First-principles data

| compound | symmetry | functional | Hill-averaged shear modulus GH [GPa] | Young's modulus (Voigt–Reuss–Hill average) [GPa] | highest Γ-point phonon frequency of the simulation cell [cm⁻¹] | enthalpy of mixing ΔH_mix from the R-3m end members SrGa2P2 and SrTl2P2 [meV/atom] | νH | longitudinal sound velocity vl (polycrystalline) [km/s] |
|---|---|---|---|---|---|---|---|---|
| SrTlGaP2 | C2/m, monoclinic | PET-MAD-S 1.6 (machine-learned potential) | 36.75 | 89.27 | 306.7 | -17.03 | 0.215 | 4.250 |